Simulation summary

- clean Mo(110), MoF6 adsorbed on a full inhibitor layer of butylphosphonic acid (bound by BuPO3H2 → PC4H10O3* + ½ H2; 5.9 per nm²), 1.54 nm² cell: r2SCAN+rVV10 (remark: the adsorbed precursor is ionized, so this holds only at about one per cell) shortest distance from the molecule's F to an inhibitor's H 2.25 Å, height of the precursor's Mo above the undisturbed layer's top heavy atom 2.7 Å, net Bader charge of the adsorbed molecule -0.68 e